Simulation summary

At the r²SCAN+rVV10 level, the reaction O-H* + AlCl3 → O-AlCl2* + HCl (first ligand exchange) on hydroxylated monoclinic ZrO2(-111), with 4.5 bridging OH per nm² (1.33 nm² cell) shows a vibrational zero-point energy of the separated products relative to the separated reactants of -0.10 eV.
According to r2SCAN meta-GGA, Si on Ga's site with added H near the interface of Al2O3 on GaN(0001) (at a depth of 0.9 Å in GaN, measured from interface 1 between its Ga face (0001) and Al<sub>2</sub>O<sub>3</sub>) (remark: one site in one model; the passivant doesn't stay bonded at the defect; not checked against measurements) has a binding energy E<sub>b</sub> referenced to an isolated H atom, positive for a bound state, with the defect charge unchanged at +1 of -0.13 eV, an E<sub>b</sub> vs. free H atom (E<sub>F</sub> = E<sub>V</sub> of GaN, positive when bound) of 3.38 eV and a H binding energy E<sub>b</sub> (free-atom reference, positive if bound, E<sub>F</sub> at GaN midgap) of 2.20 eV.
According to PBEsol ΔSCF on r²SCAN+rVV10 geometries, an O atom (bonded to H and C, and to Si of the surface; donating an H bond to F) of intact adsorbed MeOH on α-quartz SiO2(0001) with 9.7 F per nm² (coverage 0.70 per nm²) (remark: its lab check passed, but had no case like this) has an O 1s binding energy (referenced to the vacuum level of the adsorbate-free surface, calibrated to one measured line) of 540.24 eV and an O 1s binding energy shift relative to the substrate peak of 1.31 eV.
At the r²SCAN ΔSCF on HSE06 geometries level, an N atom (bonded to 1 Al at 1.87 Å and 3 Ga at 1.93 to 1.99 Å; 3.3 Å from the defect's centre; 1.1 Å into the Al0.25Ga0.75N from the interface at the Ga face (0001) of GaN) at an N vacancy (charge -1; 1.6 Å into the GaN from the interface at the Ga face (0001) of GaN) in a stack of coherently strained Al<sub>0.25</sub>Ga<sub>0.75</sub>N on GaN(0001) (remark: atoms' shifts narrowly missed their lab check; one small model of the interface; the alloy is an ordered stand-in; includes this model's interface dipole) shows a N 1s XPS chemical shift relative to the average binding energy inside defect-free GaN of -0.71 eV.
At the ωB97M-V/C-PCM//B3LYP-D4 level, aqueous peracetic acid oxidation of Si–H in Si(SiH<sub>3</sub>)<sub>2</sub>(OH)-H with HF present, a cluster model of Si (nonconcerted oxidation, 3 additional explicit H₂O, 1 M preformed etchant complex) (remark: this method missed its lab check) shows a Gibbs free energy of activation ΔG‡ at 25 °C for the greatest climb from the reactants or any previously reached minimum of 107.2 kJ/mol and a base-10 logarithm of the per-bond Eyring rate in s⁻¹ at 25 °C and a pre-associated etchant concentration of 1 mol L⁻¹ of -6.0.
According to LAK with a full core hole on r²SCAN geometries, an O atom (neighbours Ga at 1.90 Å (which has 5 O), Zn at 1.99 Å (5 O), In at 2.10 Å (6 O); 2.47 Å from the defect) at an O vacancy (charge 0; the missing O was bonded to 1 In and 2 Ga; nearest metals Ga at 1.5 Å, Ga at 1.7 Å, In at 2.7 Å, Ga at 3.3 Å and Zn at 3.6 Å) in amorphous In-Ga-Zn oxide (In:Ga:Zn = 3:2:1) (remark: such values missed their lab check; a learned potential made the glass) has a change in oxygen K-edge X-ray absorption onset energy from that of the same atom without the defect of -0.32 eV and a centre-of-gravity shift of the O K-edge absorption spectrum with respect to the same atom in the defect-free cell of -0.39 eV.
According to r²SCAN+rVV10//rev-vdW-DF2, PH<sub>3</sub>/NiAl(100) (Al-terminated) (remark: the same calculation in rev-vdW-DF2 missed its lab check) has a chemisorption or physisorption energy (negative if bound) of -0.96 eV.
According to r²SCAN+rVV10, O on Se's site beside O on Se's site in the same plane in free-standing monolayer 2H-MoSe2 (remark: not checked against measurements) has an E<sub>f</sub>(q = 0), O<sub>2</sub> gas and solid Se references of -3.03 eV.
According to transition-state theory on r²SCAN+rVV10, the reaction Si-Si + HCl → Si-Cl + H-Si of one molecule with one Si-Si bond in a-SiOₓ (x = 1.5, Si<sub>44</sub>O<sub>66</sub> model) (attack on Si bonded to 3 O and 1 Si at one representative 2.37 Å bond, displacing Si bonded to 2 O and 2 Si at 99°, 109° and 117° to the breaking bond) (remark: not checked against measurements; the glass is a bond-switching model; other bonds change too; no tunnelling or back reaction) has a log10(A/s⁻¹) at 900 °C (ZPE term included in A) of 12.9.
At the r2SCAN meta-GGA level, a Zn atom (bonded to 4 O; 3.83 Å from the defect) at interstitial H (charge -1; as H on metal; nearest metals In at 1.9 Å, In at 2.0 Å, In at 3.0 Å, Zn at 3.5 Å and Zn at 3.6 Å) in amorphous InGaZnO_x (In/Ga/Zn molar ratio 2/1/3) (remark: not checked against measurements; a learned potential made the glass; usually not the lowest form at this charge; includes a lasting rearrangement of the glass; without the cell's charged background, about 0.2 eV higher per unit of positive charge; with the core hole its sign may differ) shows an initial-state ΔBE(Zn 1s) vs. the Zn mean in the defect-free film of 0.27 eV and an initial-state Zn 1s core-level shift (CLS) from the same atom's binding energy in the pristine structure of 0.12 eV.
At the DD-PBE0 on HSE06 geometries level, a complex of fluorine replacing oxygen and a magnesium-site vacancy in MgO (magnesium oxide) (charge 0, spin 1/2, about C4v symmetry, nucleus: Mg with 6 O at 2.01 to 2.23 Å, 2.23 Å from the atom with the most spin) (remark: HSE06, which gave the structure, may spread the hole too far; the isotropic part lacks core polarization) shows a ²⁵Mg Fermi contact term a<sub>iso</sub> of 5.01 MHz and a b(²⁵Mg) = (A∥ − a)/2 of -0.95 MHz.
At the PBE0-D3(BJ) on r²SCAN+rVV10 geometries level, the reaction In-O + HCl → In-Cl + H-O of one molecule with one In-O bond in amorphous InGaZnO4 (lowest found in a search over such bonds) (remark: the same calculation in r2SCAN+rVV10 missed its lab check on reaction energies; a learned potential made the glass; the search is unsure in glasses with a metal; includes a lasting rearrangement of the glass) shows an energy of reaction from the separated gas molecule and glass, negative when energetically favored of -0.67 eV.
At the HSE06 on r²SCAN geometries level, a Ga atom (bonded to 5 O; 3.75 Å from the defect) at an O vacancy holding one H (charge +1; as H on metal; the missing O was bonded to 4 In; nearest metals In at 2.2 Å, In at 2.2 Å, In at 2.4 Å, In at 2.6 Å and In at 3.6 Å) in amorphous In-Ga-O with In:Ga = 2:1 (remark: such values missed their lab check; a learned potential made the glass) shows a gallium-71 quadrupolar coupling C_Q of 12.1 MHz.
According to TASK on r²SCAN geometries, Zn<sub>2</sub>SnO<sub>4</sub> (P<sub>4122</sub>) with 6.25% of the Sn atoms replaced by Sb (7.7×10²⁰ cm⁻³) (neutral dopants in a periodic supercell, undoped r2SCAN lattice parameters, without SOC) (remark: the same calculation in HSE06 missed its lab check) has a c-axis optical effective mass of the undoped host at the same electron density in the rigid-band approximation of 0.421 mₑ and a rigid-band optical mass m*<sub>opt</sub> perpendicular to c of the undoped crystal at matched electron density of 0.414 mₑ.
At the optB88-vdW//rev-vdW-DF2 level, the reaction 1/2 [CoCl2]2(g) + 1/2 Si2H6(g) → Co(s) + SiCl2(g) + 3/2 H2(g) (remark: this method missed its lab check, putting depositions too far uphill) shows a ΔE<sub>elec</sub> of reaction of -0.85 eV, a ΔG<sub>rxn</sub> (200 °C, each gas at 1 bar) of -1.70 eV, a ΔG<sub>rxn</sub> (300 °C, each gas at 1 bar) of -1.85 eV and a ΔG<sub>rxn</sub> (400 °C, each gas at 1 bar) of -2.01 eV.
At the r²SCAN+rVV10 level, the reaction N-H* + GaCl3 → N-GaCl2* + HCl (first ligand exchange) on (NH<sub>2</sub> + H)/GaN(10-10) at a coverage of one NH<sub>2</sub> on each surface Ga and one H on each surface N (A<sub>cell</sub> = 0.99 nm²) (remark: not checked against measurements) shows an adsorption energy E<sub>ads</sub> of the reactant (negative = exothermic) of -2.44 eV, a ΔE from infinitely separated reactants to infinitely separated products of -1.02 eV, a reaction energy from separated reactants to separated products at the most favorable site found of -1.37 eV, an energy of reaction with all products still adsorbed, relative to the isolated reactants of -2.66 eV and a volatile by-product desorption energy of 1.64 eV.
At the r²SCAN on r²SCAN+rVV10 geometries level, one He atom in a-GeO<sub>2</sub> (at one cell's bottleneck, in a ring of 7 Ge and 7 O atoms, centred 2.27 Å from the nearest atom of the undisturbed glass, closest contact He to O 2.55 Å) (remark: not checked against measurements; a learned potential made the glass) shows a bottleneck energy of the easiest permeation path through the glass, relative to the permeant in vacuum of 0.16 eV and an activation energy for diffusion, from the most stable site to the top of the easiest path through the glass of 0.16 eV.
At the DD-r²SCAN level, interstitial Ta in beta-Si3N4 (P63/m) (net spin 2 μB at charge +3 and 3 μB at charge +2) (remark: such values missed their lab check) shows a ΔE<sub>rel</sub> at q = +3, initial geometry q = +2 of 0.49 eV, a S (q = +3, from the q = +2 geometry) of 5.2, an effective phonon energy ħΩ in charge state +3, along the +3/+2 configuration coordinate of 78 meV, a ΔE<sub>rel</sub> at q = +2, initial geometry q = +3 of 0.48 eV, a S (q = +2, from the q = +3 geometry) of 5.2 and an effective phonon energy ħΩ in charge state +2, along the +3/+2 configuration coordinate of 77 meV.
According to G0W0@ωB97X-D3(BJ)//ωB97X-D3(BJ), gaseous SiF2(OMe) (name: difluoro(methoxo)silicon) (remark: not checked against measurements) has a negative of the energy of occupied level 7 relative to vacuum, counted from the highest, degenerate levels grouped of 16.0 eV, a negative of the energy of occupied level 8 relative to vacuum, counted from the highest, degenerate levels grouped of 16.5 eV, a negative of the energy of occupied level 9 relative to vacuum, counted from the highest, degenerate levels grouped of 16.5 eV, a negative of the energy of occupied level 10 relative to vacuum, counted from the highest, degenerate levels grouped of 16.7 eV, a negative of the energy of occupied level 11 relative to vacuum, counted from the highest, degenerate levels grouped of 17.0 eV and a negative of the energy of occupied level 12 relative to vacuum, counted from the highest, degenerate levels grouped of 17.7 eV.
According to r²SCAN+rVV10, the reaction CH3* + H* → CH4(g) (recombinative desorption) at two neighbouring top atoms (Ge-CH3 and Sn-H) on otherwise H-terminated Ge(111) (in-plane supercell area 1.25 nm²) has a ZPVE correction to the activation barrier of -0.09 eV and a change in zero-point energy on reaction to the separated products of 0.04 eV.
According to B3LYP-D4/C-PCM, acid hydrolysis of the Si–O bond in the SiO<sub>2</sub> cluster model Si(OH)<sub>2</sub>F-OSi(OH)<sub>3</sub> by aqueous H<sub>3</sub>O⁺ (explicit solvation by 4 further H2O, 1 mol dm⁻³ etchant, by an associative mechanism) (remark: this method missed its lab check; probably too high, as the hydronium must stay beside the bond) has a G(top) − G(bottom) at 25 °C for the two points that set the ωB97M-V barrier of 60.7 kJ/mol.
According to rev-vdW-DF2, the reaction H<sub>2</sub>* → 2 H* on Al-terminated Ni<sub>2</sub>Al<sub>3</sub>(10-11) (remark: this method missed its lab check) has an activation barrier relative to the adsorbed reactant of 0.24 eV and an E<sub>a</sub>,app (from the gas-phase reactant) of 0.19 eV.
According to B3LYP-D4/C-PCM, the intermediate in the aqueous cleavage of the Si-O bond of Si(OH)3-OSi(CH3)3 (a cluster model of a silylated oxide or low-k film) by OH⁻ (3 further explicit waters, etchant at 1 mol/L, associative path; at this point: adduct) has a Si–O(leaving group) distance of 1.684 Å.
At the ωB97M-V/C-PCM//B3LYP-D4 level, aqueous-phase scission of the zirconium–oxygen bond in Zr(OH)<sub>3</sub>-OZr(OH)<sub>3</sub> (a molecular model for ZrO<sub>2</sub>) by the H<sub>2</sub>PO<sub>4</sub>⁻ ion (3 additional explicit water molecules, 1 M etchant, pathway in which the metal first binds the incoming group) (remark: this method missed its lab check; in ωB97M-V/SMD it lies below a neighboring minimum, so is no barrier from that side; includes the metal's uptake of water; the metal may hold too few waters; forms with a further bridge, which can be much lower, were left out) shows a Gibbs free energy of the second transition state (H transfer) relative to the separated reactants at 25 °C of -131.0 kJ/mol.
According to ωB97X-D3(BJ), the entrance-channel complex of the gas-phase RhCl(CO)<sub>2</sub> + CH<sub>3</sub>SH → Rh(CH<sub>3</sub>S)(CO)<sub>2</sub> + HCl protolysis (singlet state) has a distance between the Rh and Cl atoms whose bond is broken in the reaction of 2.33 Å, a Rh–Cl Mayer BO (bond cleaved in the reaction) of 0.70, a distance between the H and S atoms whose bond is broken in the reaction of 1.35 Å, a H–S Mayer BO (bond cleaved in the reaction) of 0.94, a Rh–S distance (bond formed in the reaction) of 2.38 Å and a Rh-S Mayer bond order (bond formed by the reaction) of 0.56.
According to ωB97X-D3(BJ), gaseous CoCp(CO)(SMe2)⁺ (doublet, cation of: carbonyl(cyclopentadienyl)(dimethyl sulfide)cobalt) has a min. Co-C distance (centre to ligand) of 1.827 Å, a maximum centre-to-ligand Co–C distance of 2.137 Å, a Co–S separation of 2.225 Å, a C–Co–Cp bond angle of 127 degrees, a C–Co–S angle of 101 degrees and a Cp(centroid)–Co–S angle of 128 degrees.
At the r²SCAN+rVV10 level, initially unpassivated iridium (100) surface with bromine adsorbed to an areal density of 6.8 atoms/nm² (1.18 nm² slab cell) shows an initial-state mean Bader charge of the surface iridium atoms that go on to bond 1 added Br of -0.06 e, a mean net atomic charge (Bader) after modification, surface Ir with 1 added Br neighbours of 0.09 e, a mean Ir–Ir back-bond length before modification, for back bonds that stay intact, surface Ir bonded to 1 of the added Br of 2.673 Å and a mean bond distance from surface Ir carrying 1 added Br to its back-bonded Ir neighbors, intact bonds, after modification of 2.684 Å.
At the HISS level, technetium replacing zinc in ZnO (zinc oxide) (net spin moment: 3 μB for charge +2, 4 μB for charge +1, metastable defect configuration for charge +2) shows a configuration-coordinate difference ΔQ between the q = +2 and q = +1 equilibrium geometries of 2.73 amu^½ Å and a ΔR<sub>max</sub> between charge states +2 and +1 of 0.26 Å.
At the LAK on r²SCAN+rVV10 geometries level, C-doped 2H-MoTe<sub>2</sub> (P63/mmc) with 2.08% of Te sites substituted (5.4×10²⁰ cm⁻³) (layered bulk, neutral dopants in a periodic supercell, undoped r2SCAN+rVV10 lattice parameters, without SOC) (remark: not checked against measurements; one dopant per cell can't show mixed charge states) shows a free-carrier-to-dopant ratio n<sub>free</sub>/N<sub>dop</sub> (carriers in host bands) of 0.00.
According to B3LYP-D4/C-PCM with no outer waters, aqueous [Ti(C2O4)2(OH)(H2O)]⁻ (distorted octahedral, singlet, ligand bound by 4 carboxyl O; ligand, in any protonation state: oxalate) has a d(O–H) of the most positively charged hydrogen of 0.972 Å, a ZPVE of 238.5 kJ/mol and a coordination number of the Ti center of 6.
At the ωB97M-V/C-PCM//B3LYP-D4 level, ZrO<sub>2</sub> etching by aqueous HF<sub>2</sub>⁻ plus NH<sub>4</sub>⁺ (cluster Zr(OH)<sub>3</sub>-OZr(OH)<sub>3</sub>, Zr-O bond broken) (3 additional explicit water molecules, 1 M preassociated etchant, incoming ligand binds to the metal first) (remark: this method missed its lab check; the change with temperature is unreliable; the metal has fewer neighbors than in many solids, so may react far more easily than its film; the metal may hold too few waters; ωB97M-V's barriers on metals are below measured ones; forms with a further bridge, which can be much lower, were left out) shows a base-10 logarithm of the per-bond Eyring rate in s⁻¹ at 80 °C and a pre-associated etchant concentration of 1 mol L⁻¹ of 3.6.
At the rev-vdW-DF2 level, SiH<sub>3</sub>N(CH<sub>3</sub>)<sub>2</sub>* → SiH<sub>2</sub>N(CH<sub>3</sub>)<sub>2</sub>* + H* on Ru/Si-terminated CsCl-type RuSi(110) with 7.2 Cl/nm² preadsorbed (slab cell with a surface area of 0.97 nm²) (remark: the barrier may be too high, as the path starts above the reactants' lowest state; the surface itself rearranges; the layer rearranges into a higher form than its reference, and a lower one may exist) shows a silicon-hydrogen distance in the activated complex (bond being broken) of 2.19 Å, an abs(ν<sub>imag</sub>) at the TS, rigid slab of 581 cm^-1, a net Bader charge of the adsorbate at the transition state of 0.07 e and a zero-point energy contribution to the forward activation barrier of -0.08 eV.